First-principles data

Q: What does r2SCAN give for Al4NiPt2Co [I4mm] (biaxial ε∥ = +2%, (001) plane)?
A: The magnetic moment is 0.18 μ_B/atom.

Q: What does PBEsol give for BaFeSTe [Pmm2]?
A: The magnetic moment is 0.70 μ_B/atom.

Task: estimate the LDA (VWN) result for VCrS4 [P-6m2] (biaxial ε∥ = +1.5%, (0001) plane).
Answer: magnetic moment 0.00 μ_B/atom

Q: What does PBE give for MnCrO4 [Cmmm] (-1.5% [100] uniaxial strain)?
A: The magnetic moment is 0.15 μ_B/atom.
Experimentally, unstrained Mn0.5Cr0.5O2 (alloy, orthorhombically distorted rutile, CaCl2 type, Pnnm) has a saturation moment per atom of 0.107 μB.

Task: estimate the PBE+U result for ReO3-type FeF3 [Pm-3m] ((001) in-plane biaxial strain of +1.6%, no out-of-plane cell relaxation).
Answer: magnetic moment 1.25 μ_B/atom

Q: What does vdW-DF-cx give for AuPtFe6 [P4/mmm]?
A: The magnetic moment is 2.02 μ_B/atom.

Task: estimate the PBEsol result for Au7Cr [Fm-3m].
Answer: magnetic moment 0.55 μ_B/atom

Q: What does r2SCAN+rVV10 give for NaFeH4 [Cmmm]?
A: The magnetic moment is 0.32 μ_B/atom.

Task: estimate the PBE+U result for EuRb4Cl6 [R-3c].
Answer: magnetic moment 0.64 μ_B/atom

Task: estimate the PBE result for SnMn3 [I4/mmm] (biaxial ε∥ = +3.6%, (001) plane).
Answer: magnetic moment 0.21 μ_B/atom

Task: estimate the r2SCAN result for NaPbV2F9 [C2/c].
Answer: magnetic moment 0.31 μ_B/atom

Task: estimate the PBE result for Co6FeMn [P4/mmm] (external pressure of 6 GPa).
Answer: magnetic moment 0.70 μ_B/atom